Computed values

According to CCSD(T)//ωB97X-D3(BJ), the gas-phase dissociative electron attachment e⁻ + AlH2(vinyl) → AlH(vinyl) + H⁻ (remark: not checked against measurements) has a 0 K thermochemical threshold energy of 2.91 eV.

At the r2SCAN-D4//PBE0-D3(BJ) level, the gas-phase reaction GeMe3(NHEt) → GeHMe3 + HN=CHMe (remark: not checked against measurements) shows an enthalpy of activation at 298 K (one step) of 283.2 kJ mol⁻¹.